Simulation summary

Q: What does r2SCAN on r2SCAN+rVV10 geometries give for a surface O atom (bonded to H and 3 La, and to Zr of the adsorbate; donating an H bond to O; 0.1 Å below the adsorbate-free surface's top heavy atom) beside the adsorbed product of the step O-Zr(NMe2)3* + H2O → O-Zr(NMe2)2(OH)* + HNMe2 (earlier: Zr(NMe2)4 binds at O-H and loses NMe2 as HNMe2) on hydroxylated hexagonal La2O3(0001) with a surface OH concentration of 10.0 × 10¹⁴ cm⁻² (adsorption density 0.83 nm⁻²) (remark: one of several forms of this termination; the surface is metastable, as it has a lower form; the product may have lower forms; a little less sure, as it converged slowly)?
A: The Bader charge of O (with the core hole, counting its charge) is -0.86 e.